Computed values

monoclinic HfO2, complex of S at the O position and Zr at the Hf position (SO–ZrHf), defect charge +2, O site with CN = 3, host d(O–Hf) = 2.04–2.14 Å
functional: DFT (r2SCAN)
remark: such values missed their lab check
initial-state O 1s binding-energy shift from the perfect crystal (one atom 1.9 Å from the defect's centre): 2.75 eV
initial-state O 1s binding-energy shift from the perfect crystal (one atom 2.3 Å from the defect's centre): 0.72 eV
initial-state O 1s binding-energy shift from the perfect crystal (one atom 2.4 Å from the defect's centre): 0.60 eV
initial-state O 1s binding-energy shift from the perfect crystal (one atom 2.5 Å from the defect's centre): 0.37 eV
initial-state O 1s binding-energy shift from the perfect crystal (one atom 3.1 Å from the defect's centre): 0.48 eV
initial-state O 1s binding-energy shift from the perfect crystal (one atom 3.3 Å from the defect's centre, the lower in value of 2 sorts there): 0.43 eV